DFT results

crystal  space group  system  method  remark  result
HfSi₃S₈  No. 12  -  SevenNet-l3i5 (machine-learned potential)  -  lowest optical phonon frequency at Γ (imaginary shown as negative) -151.4 cm-1
Pb₂HfSe₄  No. 139  -  PET-MAD-S 1.6 (machine-learned potential)  -  lowest optical phonon frequency at Γ (imaginary shown as negative) -81.99 cm-1
Ga₅AlN₃P₃  No. 156  -  PET-MAD-S 1.6 (machine-learned potential)  -  lowest optical phonon frequency at Γ (imaginary shown as negative) 56.32 cm-1
AuBe5-type UNi₅  -  (001) biaxial strain, ε = +2%  PBEsol  -  lowest optical phonon frequency at Γ (imaginary shown as negative) 84.09 cm-1
MgNi₂B₂  No. 139  -  HSE12s  -  lowest optical phonon frequency at Γ (imaginary shown as negative) 211.6 cm-1
Cd2PtSSe2  P-3m1  -  PBEsol  -  lowest optical phonon frequency at Γ (imaginary shown as negative) 51.53 cm-1; reflectivity R(λ = 589 nm) 41.59 %; real refractive index (589 nm) 3.311; 589 nm extinction coefficient 2.022; real refractive index (193 nm) 1.231; 193 nm extinction coefficient 1.830
Ba₄In  No. 87  -  PET-OMAD-S (machine-learned potential)  -  lowest optical phonon frequency at Γ (imaginary shown as negative) 49.10 cm-1
Zr₃Pt₄P₄  No. 121  -  PET-OMat-S (machine-learned potential)  -  lowest optical phonon frequency at Γ (imaginary shown as negative) -49.84 cm-1
CdScAu  No. 189  -  PET-OMat-S (machine-learned potential)  -  lowest optical phonon frequency at Γ (imaginary shown as negative) 60.02 cm-1
Ru₃Ga  No. 225  -  BEEF-vdW  -  lowest optical phonon frequency at Γ (imaginary shown as negative) 171.9 cm-1
LiMgPtAs  No. 216  -  MACE-MPA-0 (machine-learned potential)  -  lowest optical phonon frequency at Γ (imaginary shown as negative) 92.31 cm-1
CTe2  Cmce  -  HSE06+D3  -  lowest optical phonon frequency at Γ (imaginary shown as negative) 17.68 cm-1
K3MnCl5  I4/mcm  -  HISS  -  lowest optical phonon frequency at Γ (imaginary shown as negative) -46.60 cm-1
Nb₄Al₃Mo₂  No. 164  -  MACE-MPA-0 (machine-learned potential)  -  lowest optical phonon frequency at Γ (imaginary shown as negative) 93.44 cm-1
BaAgCl6  R-3m  -  PET-MAD-S 1.6 (machine-learned potential)  -  lowest optical phonon frequency at Γ (imaginary shown as negative) 43.37 cm-1
tribromofluoromethane (CBr₃F)  No. 62  P = 6 GPa  LDA  -  lowest optical phonon frequency at Γ (imaginary shown as negative) 48.29 cm-1
cadmium(II) oxide (CdO)  No. 225  +0.75% axial strain in the [001] direction  LDA  -  lowest optical phonon frequency at Γ (imaginary shown as negative) 246.1 cm-1
sodium tantalum oxide (NaTaO₃)  No. 227  -  PBEsol  -  lowest optical phonon frequency at Γ (imaginary shown as negative) 28.20 cm-1; orientationally averaged electronic relative permittivity εr,∞ 4.375; static refractive index n(0) averaged over directions 2.092; refractive index difference ne − no 0.000
tin(II) selenide (SnSe)  -  nanosheet, in-plane strain: +6%, biaxial  r2SCAN  doubtful: it relaxed to a cell whose proportions differ from the given one's by over 8%  lowest optical phonon frequency at Γ (imaginary shown as negative) 54.71 cm-1
BaNiGe₂  No. 63  -  HSE06  -  lowest optical phonon frequency at Γ (imaginary shown as negative) 75.30 cm-1
CoFe7  Fm-3m  -  MEAM (force field)  -  lowest optical phonon frequency at Γ (imaginary shown as negative) 113.2 cm-1
Hg₂Cd₃Se₄Te  No. 44  -  MACE-MPA-0 (machine-learned potential)  -  lowest optical phonon frequency at Γ (imaginary shown as negative) 20.11 cm-1
C50H48N6S2  P-1  -  r2SCAN+D3(BJ)  doubtful: the cell isn't fully relaxed  lowest optical phonon frequency at Γ (imaginary shown as negative) 33.95 cm-1
ZnHgSSe  No. 156  (101̄0) biaxial strain, ε = -3%  PBEsol  -  lowest optical phonon frequency at Γ (imaginary shown as negative) 29.73 cm-1
Zr₅In₂N₃  No. 166  -  PET-OMat-S (machine-learned potential)  -  lowest optical phonon frequency at Γ (imaginary shown as negative) 55.28 cm-1
Hg₄SnTe₄Se  No. 8  -  PET-OMat-S+D3(BJ) (machine-learned potential)  -  lowest optical phonon frequency at Γ (imaginary shown as negative) 10.17 cm-1
C₃₀H₃₂N₂O₂  No. 2  P = 4 GPa  r2SCAN+D3(BJ)  -  lowest optical phonon frequency at Γ (imaginary shown as negative) 70.84 cm-1
Ca₄Ni₄Al  No. 12  -  PBEsol  -  lowest optical phonon frequency at Γ (imaginary shown as negative) 100.1 cm-1
Mn₃FePt₄  No. 10  -  PET-OMat-S (machine-learned potential)  -  lowest optical phonon frequency at Γ (imaginary shown as negative) 50.05 cm-1
ordered Ta₀.₂Nb₀.₈W  No. 123  -  HSE06  -  lowest optical phonon frequency at Γ (imaginary shown as negative) 34.96 cm-1
AuCu₄In₃  No. 156  -  PET-OMat-S (machine-learned potential)  -  lowest optical phonon frequency at Γ (imaginary shown as negative) 25.06 cm-1
FeCo₄Pt  No. 191  -  PBEsol  -  lowest optical phonon frequency at Γ (imaginary shown as negative) 99.76 cm-1